{"compound": "GaP(001)-2×4 mixed-dimer surface, clean", "system": "reaction PH2C(CH3)3(g) → PHC(CH3)3* + H* (dissociative adsorption; PHC(CH3)3 goes to the Ga atom and H to the P atom) at the two atoms of one dimer (bare Ga and bare P), 2.36 nm² surface cell", "method": "transition-state theory on RPBE//r2SCAN+rVV10", "remark": "r2SCAN+rVV10 missed its lab check on barriers", "log10 of the rate constant of crossing the barrier in s⁻¹ (from the adsorbed state, 400 °C)": 6.9, "log10 of the rate constant of crossing the barrier in s⁻¹ (from the adsorbed state, 550 °C)": 8.0, "log10 of the rate constant of crossing the barrier in s⁻¹ (from the adsorbed state, 700 °C)": 8.8}
{"compound": "amorphous Si3N4 with 4.3 NH2 and 4.3 NH per nm²", "system": "reaction N-H* + SiH3(NiPr2) → N-SiH3* + HNiPr2 (first ligand exchange), 1.16 nm² cell", "method": "transition-state theory on rev-vdW-DF2//r2SCAN+rVV10", "remark": "r2SCAN+rVV10 missed its lab check on barriers; its edge-sharing tetrahedra may be unusually reactive; one patch of a glass that a learned potential made", "log10 of the rate constant of crossing the barrier in s⁻¹ (from the adsorbed state, 100 °C)": -1.5, "log10 of the rate constant of crossing the barrier in s⁻¹ (from the adsorbed state, 200 °C)": 1.4, "log10 of the rate constant of crossing the barrier in s⁻¹ (from the adsorbed state, 300 °C)": 3.4, "log10 of the rate constant of crossing the barrier in s⁻¹ (from the adsorbed state, 400 °C)": 4.7}
{"compound": "hydroxylated cubic bixbyite In2O3(111) with 3.4 bridging OH groups per nm²", "system": "reaction O-H* + SnMe(NMe2)3 → O-SnMe(NMe2)2* + HNMe2 (first ligand exchange), surface cell area 1.78 nm²", "method": "transition-state theory on rev-vdW-DF2//r2SCAN+rVV10", "remark": "r2SCAN+rVV10 missed its lab check on barriers; a barrierless path may exist; the products lie above the transition state; the saddle may be that of another motion", "log10 of the rate constant of crossing the barrier in s⁻¹ (from an intermediate, 100 °C)": 11.0, "log10 of the rate constant of crossing the barrier in s⁻¹ (from an intermediate, 200 °C)": 11.4, "log10 of the rate constant of crossing the barrier in s⁻¹ (from an intermediate, 300 °C)": 11.6, "log10 of the rate constant of crossing the barrier in s⁻¹ (from an intermediate, 400 °C)": 11.8}
{"compound": "α-cristobalite SiO2(101) at a single-silanol coverage of 4.9 groups/nm²", "system": "etch step (*O)3SiCl + H2O(g) → (*O)2SiCl(OH) + *OH (H2O breaking the Si-O back bond), 1.63 nm² supercell", "method": "transition-state theory on RPBE//r2SCAN+rVV10", "remark": "r2SCAN+rVV10 missed its lab check on barriers; a higher saddle may lie on the way", "log10 of the rate constant of crossing the barrier in s⁻¹ (from the adsorbed state, 25 °C)": -18.1, "log10 of the rate constant of crossing the barrier in s⁻¹ (from the adsorbed state, 250 °C)": -4.9, "log10 of the rate constant of crossing the barrier in s⁻¹ (from the adsorbed state, 600 °C)": 2.0}